DFT results

Compound & Space group & Case & Method & Result \\
\hline
AsBi2S2 & C2/m & antimony-for-bismuth substitution (Sb_{Bi}) (3-fold site), 5% Sb & DD-r2SCANH & calculated widest gap near the Fermi level 0.824 eV; calculated gap between filled and empty levels 0.824 eV \\
Y6Au5Sn & Cmmm & - & hybrid DFT (HSE06) & density of states within about 0.4 eV of the Fermi level 0.486 states/eV per atom \\